DFT results

compound & symmetry & system & method & calculated band gap [eV] & measured \\
\hline
LaNaSSe & #160 & - & hybrid DFT (HSE06) & 3.17 & - \\
Y5C & R-3m & - & r2SCAN+SOC & 0.00 & - \\
W3VC2N2 & R-3m & on the lattice of Ti3VC2N2 & HISS & 0.00 & - \\
Al$_{2}$CuCo$_{3}$ & #99 & +3% biaxial strain in the (001) plane, other dimensions held & DFT-PBEsol & 0.00 & - \\
Sn$_{2}$Ca & #164 & - & vdW-DF-cx+U & 0.00 & - \\
TaHf$_{3}$P & #221 & - & hybrid DFT (HSE06) & 0.00 & - \\
Sc2S3 & C2/c & - & GW (G0W0@PBEsol) & 2.31 & Sc2S3 (Fddd): band gap 2.8 eV \\
Ag$_{5}$H$_{4}$F & #166 & on the lattice of Na5H4F & mTASK & 1.41 & - \\